DFT results

Within DFT (LDA), wurtzite GaN containing 25 at.% scandium relative to total cations ((0001) film at -1% biaxial strain, one quasi-random Ga36Sc12N48 cell) (remark: not checked against measurements) is found to have an ε_⊥^S (static, E ⊥ c) of 10.47 and a κ_33 (static, fixed strain) of 12.32.

The reaction AlMe3 → AlMe2* + Me* (AlMe3 = trimethylaluminium) at a full inhibitor layer of bis(dimethylamino)dimethylsilane (bound by SiMe2(NMe2)2 + H* → SiC4H12N* + C2H7N; 1.8 per nm²) on a-Al2O3 slab with 7.2 surface OH per nm² (1.11 nm² cell, gas at 10 Pa) was studied in transition-state theory on ωB97M-V//r²SCAN+rVV10 (remark: not checked against measurements; from a constrained structure, not a true saddle; one patch of a glass that a learned potential made; the slab has a lower form; the true top may be higher; with estimated vibrations), where its log k (base 10, k in s⁻¹) for the surface reaction from the adsorbed state at 250 °C equals -1.2.

Vacancy-assisted diffusion of substitutional N on Si sites in diamond cubic silicon (path: the lowest for long-range travel, charge -1) was studied in DFT-r2SCAN (remark: this method missed its lab check), where its pressure derivative of the migration barrier, dE_m/dP equals 8.3 Å3, its strain derivative of the migration barrier for biaxial strain in the (001) plane (tensile positive), minimum over orientations equals -106 meV/%, its dE_m/dε for in-plane biaxial strain, (001) plane (ε > 0 in tension, max. over orientations) equals -32 meV/%, its lower limit over orientations of the slope of hopping barrier versus tensile strain, uniaxial loading along [110] equals -177 meV/% and its max. dE_m/dε over orientations (uniaxial stress ∥ [110], tensile ε > 0) equals 147 meV/%.

Within r²SCAN+rVV10, one He atom in SiN:H (amorphous, H content 20 at.%, model Si44N62H26) (at one cell's lowest site, centred 2.11 Å from the nearest atom of the undisturbed glass, closest contact He to H 2.13 Å, at rest) (remark: the glass is a bond-switching model) is found to have a highest harmonic vibrational wavenumber of the guest in the rigid glass of 260 cm^-1, a 2nd highest harmonic eigenfrequency of the guest with the glass immobilised of 170 cm^-1 and a 3rd highest harmonic vibrational wavenumber of the guest in the rigid glass of 110 cm^-1.

Si on Zn's site in ZnInGaO4 (R3m) was studied in DD-RSH-CAM, where its nearest-neighbour distance d_NN of Si (neighbour: O), charge +2 equals 1.65 Å and its off-centre displacement of the Si atom at charge +2 equals 0.08 Å.

Within rev-vdW-DF2, the reaction CHCHCHCHCH* → CHCHCCHCH* + H* on Al-terminated θ-CuAl2(001) is found to have a C-H separation at the saddle point for the dissociating bond of 1.53 Å, a ν_imag of the transition state (magnitude, slab frozen) of 851 cm^-1, a net Bader charge on the adsorbate in the activated complex of -2.91 e and a zero-point energy correction to the forward activation energy of -0.15 eV.

The etch step SF6(g) → 3 F (each on 1 W) + SF3 (near the surface, with no covalent bond to it), where the SF3 is held as a cation (SF6 breaking its S-F bond) on W(110) at zero adsorbate coverage (1.13 nm² cell) was studied in transition-state theory on r²SCAN+rVV10 (remark: not checked against measurements), where its log10 of the rate of passing over the activation barrier in s⁻¹ per available site, gas reactant at 1 Torr, 250 °C equals 4.4, its log10 of the rate of passing over the activation barrier in s⁻¹ per available site, gas reactant at 1 Torr, 600 °C equals 4.2, its log10 of the first-order rate constant in s⁻¹ for reaction of the adsorbed reactant at 25 °C equals 11.4 and its log10 of the first-order rate constant in s⁻¹ for reaction of the adsorbed reactant at 250 °C equals 12.1.

Zn13Co (C2/m, no. 12) (r2SCAN structure, axes c < b < a) was studied in LAK + Boltzmann transport with a constant relaxation time (remark: the same calculation in r2SCAN missed its lab check on Hall coefficients for a constant mean free path), where its ordinary Hall effect (OHE) coefficient averaged over orientations at 295 K (weak field, negative for electrons) equals 3.16 ×10⁻¹⁰ m³/C.